With optB88-vdW//rev-vdW-DF2, we obtain for the reaction CH3C(O)CCHC(CCH)CH(CH)CH2* + O* → CH3C(O)CCHC(CCH)CH(C)CH2* + OH* on Ru(10-15) (remark: not checked against measurements) a ΔEr (each adsorbed species calculated separately) of 0.29 eV. Calculations on CH2C(CH)N* dissociation to CHC(CH)N* + H* at the (111) surface of molybdenum with r²SCAN+rVV10//rev-vdW-DF2 (remark: not checked against measurements) yield a ΔEr (each adsorbed species calculated separately) of -0.26 eV.